First-principles data

[LDA] Mn2AuAl (space group Pmmm, no. 47), +1.5% biaxial strain in the (001) plane: net magnetic moment μ = 1.42 μB/atom
[mBJ] Y6ScInN8 (space group C2/m, no. 12): calculated band gap = 1.43 eV
[WC] Pb2SiC (space group P-6m2, no. 187): near-Fermi-level density of states (DOS, window half-width ≈ 0.2 eV) = 0.676 states/eV per atom
[GFN1-xTB (tight binding)] CoNiSi2 (space group Pmn2_1, no. 31), +2.25% shear strain between [001] and [010]: strain energy = 2.003 meV per atom, σ_shear = 2.176 GPa